DFT-r2SCAN gives MgCu2SiSeTe3 (space group Cm) (remark: doubtful) a mean electron effective mass of 0.35 electron masses. SevenNet-l3i5 (machine-learned potential) gives 3C-AlN (-1% biaxial strain in the (001) plane) an energy relative to the unstrained cell of 1.787 meV/atom and a mean in-plane stress, positive in tension of -2.730 GPa.